DFT results

## Al3CuIr2Ru2 [R-3m, no. 166]
LDA results
DOS within ~0.2 eV of E_F: 0.678 states/eV per atom

## CuZnAs [P-3m1]
PBEsol results
DOS within ~0.2 eV of E_F: 0.269 states/eV per atom

## InAl8 [I4/mmm], (001) surface, 6.0 Å film
PBEsol results
remark: doubtful
DOS within ~0.2 eV of E_F: 0.561 states/eV per atom

## (110)-oriented BiSn4Te5 surface [I4/m, no. 87], 14.1 Å thick film
PBEsol results
remark: doubtful
DOS within ~0.2 eV of E_F: 0.473 states/eV per atom

## IrRh2Al3 [P4/mmm], (101) surface, 11.3 Å film
LDA results
DOS within ~0.2 eV of E_F: 0.312 states/eV per atom

## Ag7Cu2 [P-1], (010) surface, 9.6 Å film
HSE06 results
remark: doubtful
DOS within ~0.2 eV of E_F: 0.276 states/eV per atom

## Co8Si [I4/mmm, no. 139]
r2SCAN+rVV10 results
DOS within ~0.2 eV of E_F: 0.675 states/eV per atom
spin polarization around the Fermi energy: -59.32 %
highest spin moment of any atom: 1.837 Bohr magnetons

## AlLa2Si [P2_1/m, no. 11]
HSE06 results
DOS within ~0.2 eV of E_F: 0.702 states/eV per atom

## ruthenium diboride, (110) film, thickness of about 7 Å, with substitution of the outermost B by Al
vdW-DF-C09 results
DOS within ~0.2 eV of E_F: 0.214 states/eV per atom

## (110)-oriented BiCuZn surface [F-43m, no. 216], 10.9 Å thick film
HISS results
DOS within ~0.2 eV of E_F: 0.267 states/eV per atom

## AuIn2Ni2 [P4/mbm, no. 127]
r2SCAN+rVV10 results
DOS within ~0.2 eV of E_F: 0.512 states/eV per atom

## TaMo2S6 [Cm], sheet, 1 layer
r2SCAN+D3(BJ)-ATM results
DOS within ~0.2 eV of E_F: 0.279 states/eV per atom

## (100)-oriented Au2ScY2 surface [P4/mbm, no. 127], 11.9 Å thick film
r2SCAN results
DOS within ~0.2 eV of E_F: 1.014 states/eV per atom

## (100)-oriented InLa2Rh2 surface [P4/mbm, no. 127], 7.6 Å thick film
optB88-vdW results
DOS within ~0.2 eV of E_F: 0.488 states/eV per atom

## (100)-oriented Ga2LaPd2 surface [P4/nmm, no. 129], 8.8 Å thick film
r2SCAN results
DOS within ~0.2 eV of E_F: 0.681 states/eV per atom

## Ge2Pd6Sb [P-62m, no. 189]
MS0 results
DOS within ~0.2 eV of E_F: 0.154 states/eV per atom

## (001)-oriented PdYbZn surface [Pnma, no. 62], 11.7 Å thick film
r2SCAN results
remark: doubtful: the average over energy may be far from the value at the Fermi level itself, and can even change the other way
DOS within ~0.2 eV of E_F: 2.273 states/eV per atom

## (11-20)-oriented Au2InSb surface [P-6m2, no. 187], 6.5 Å thick film
HSE06 results
remark: doubtful
DOS within ~0.2 eV of E_F: 0.333 states/eV per atom

## (110)-oriented CoCr2Te4 surface [C2/m, no. 12], 11.2 Å thick film
HSE06 results
DOS within ~0.2 eV of E_F: 0.287 states/eV per atom
spin polarization around the Fermi energy: 42.26 %
highest spin moment of any atom: 3.660 Bohr magnetons

## (100)-oriented palladium silicide surface [P4/nmm, no. 129], 3.7 Å thick film
LDA results
DOS within ~0.2 eV of E_F: 0.389 states/eV per atom

## (11-20)-oriented Bi2SbTe surface [R-3m, no. 166], 11.5 Å thick film
MGGAC results
remark: doubtful
DOS within ~0.2 eV of E_F: 0.230 states/eV per atom

## NbRh4Al5 [P4/mmm]
r2SCAN results
DOS within ~0.2 eV of E_F: 0.290 states/eV per atom

## MgScZr2 [P4mm], (110) surface, 4.5 Å film
MVS results
DOS within ~0.2 eV of E_F: 1.058 states/eV per atom

## PuPd2Si2 [I4/mmm], (100) surface, 4.0 Å film
PBEsol+SOC results
remark: not the ground state
DOS within ~0.2 eV of E_F: 1.653 states/eV per atom
highest spin moment of any atom: 4.827 Bohr magnetons
maximum magnitude of the site-projected orbital moment: 2.760 Bohr magnetons